Crystal & Space group & System & Functional & D(E) averaged from about 0.4 eV below to about 0.4 eV above E$_F$ [states/eV per atom] \\
\hline
trigonal rhodium telluride (Rh$_2$Te) & #157 & neutral tellurium vacancy (V$_\text{Te}$) (site 2 of 2), 27-atom supercell & MGGAC & 0.758 \\